First-principles data

compound & symmetry & functional & remark & result \\
\hline
I4/mcm CuAl2(101) on P63/mmc MgMoN2(10-12) & - & r2SCAN+rVV10 & this method failed a lab check: work of separation & work per unit area to separate the interface into two free surfaces 2.74 J/m^2 \\
Fm-3m Ag(111) on I4/mmm Y2BiO2(103) & - & r2SCAN+rVV10 & - & work per unit area to separate the interface into two free surfaces 1.25 J/m^2; minimum atom–atom distance between film and substrate 2.44 angstrom; work function of the film minus that of the substrate 0.703 eV \\
P-3m1 Sb2Te(0001) on R-3m Bi2Te2Se(0001) & - & r2SCAN+rVV10 & this method failed a lab check: work of separation & work per unit area to separate the interface into two free surfaces 0.374 J/m^2 \\
Hf3Te2(001) grown on La2O2S(0001) & - & r2SCAN+rVV10 & - & minimum atom–atom distance between film and substrate 3.38 angstrom; interface dipole -0.113 eV \\
Al(110) on a CsN3(100) substrate & - & r2SCAN+rVV10 with HSE06 band edges & this method failed a lab check: a barrier's change between two metals on one substrate & Schottky barrier Φn 1.35 eV; Schottky barrier Φp 4.05 eV \\
Bi2OS2(001) grown on GaAs(100) & - & r2SCAN+rVV10 & - & work per unit area to separate the interface into two free surfaces 0.561 J/m^2; minimum atom–atom distance between film and substrate 2.79 angstrom; interface dipole -0.675 eV \\
Pmn21 Ag3AsS4(010) on C2221 Y3TaO7(110) & - & r2SCAN+rVV10 with HSE06 band edges & - & valence band discontinuity ΔEv (positive if higher in the film) 1.97 eV; conduction band discontinuity ΔEc (positive if higher in the film) -1.51 eV \\
BeTe(111)A/BaO2H2(001) stack, lattice match 2 & - & r2SCAN+rVV10 with HSE06 band edges & - & valence band discontinuity ΔEv (positive if higher in the film) 3.74 eV; conduction band discontinuity ΔEc (positive if higher in the film) -0.354 eV \\
Pt(100) grown on Ag2ZnSiO4(010) & - & r2SCAN+rVV10 & - & minimum atom–atom distance between film and substrate 2.05 angstrom; interface dipole 0.326 eV \\
R-3m B6O(01-12) on R-3c Ga2O3(01-12) & - & r2SCAN+rVV10 with HSE06 band edges & - & valence band discontinuity ΔEv (positive if higher in the film) 4.01 eV; conduction band discontinuity ΔEc (positive if higher in the film) 2.18 eV \\
W(110) on HfC(001) (rock salt structure) & - & r2SCAN+rVV10 & - & reversible work per unit area to separate the interface into two free surfaces 3.62 J/m^2; work of adhesion (capped at twice the metal surface energy) 3.62 J/m^2; θc 94.3 deg; interfacial distance 1.62 angstrom \\
CrTiN2 & R-3m & r²SCAN & - & volume per atom 9.2 Å3/atom \\